SevenNet-l3i5 (machine-learned potential) run on wurtzite silicon carbide, initial structure: wurtzite finished: total energy with respect to the R3m structure = 0.99 meV per atom